Computed values

compound & space group & case & method & remark & result & observed \\
\hline
H$_{2}$O$_{2}$Zn & P$\bar{3}$m1, #164 & - & HSE06@PBE & - & calculated E$_{g}$ 4.56 eV & - \\
ordered CoGe$_{0.5}$Si$_{0.5}$ & P2$_{1}$, #4 & - & GGA-PBE & doubtful: it includes the strain energy of another functional's geometry & enthalpy of formation -0.36 eV atom⁻¹ & - \\
rock-salt strontium telluride & Fm$\bar{3}$m, #225 & (110) surface plane, 9.4 Å thin film & GGA-PBE & - & surface energy γ 0.61 J/m2 & - \\
sphalerite (zinc(II) sulfide) & - & - & HSE06 & - & calculated E$_{g}$ 3.23 eV & band gap 3.6 eV (β, 0 K) \\
SnTe$_{4}$W & P$\bar{6}$m2, #187 & - & r²SCAN & - & DOS within ~0.4 eV of E$_{F}$ 0.369 states/eV per atom & - \\
AlGa$_{2}$N$_{4}$Sc & P$\bar{4}$2m, #111 & Ge$_\text{Al}$, 1 out of 4 & GGA-PBE & - & a-axis lattice constant 4.651 Å; c-axis lattice parameter 4.561 Å; mean dopant–neighbour distance over the 4 closest atoms 1.925 Å; relative change in volume per atom 1.341 % & - \\
AgCuS (silver copper sulfide) & Cmcm, #63 & (100) surface plane, 3.9 Å thin film & GGA-PBEsol & - & surface energy γ 0.35 J/m2 & - \\
S$_{3}$Th & P2$_{1}$/m, #11 & - & r2SCAN+D3(BJ) & - & enthalpy of formation -1.85 eV atom⁻¹ & - \\
TaSn3Se8 & C2/m & sheet, 1 layer & rev-vdW-DF2 & doubtful & DOS within ~0.2 eV of E$_{F}$ 0.249 states/eV per atom & - \\
Bi$_{2}$O$_{2}$S (bismuth oxysulfide) & I4/mmm, #139 & (100) surface plane, 7.6 Å thin film & SevenNet-0 (machine-learned potential) & - & surface energy γ 0.31 J/m2 & - \\
As$_{3}$Ga$_{2}$In & Imm2, #44 & (010) surface plane, 6.2 Å thin film & SevenNet-0 (machine-learned potential) & - & surface energy γ 0.48 J/m2 & - \\
B1 strontium selenide & - & (110) surface plane, 6.6 Å thin film & r²SCAN & - & average nearest-neighbor distance ⟨d$_{NN}$⟩ 3.086 Å; separation of the film's two opposite outermost atomic planes 4.413 Å; minimum atomic pair distance r$_{min}$ 3.042 Å & - \\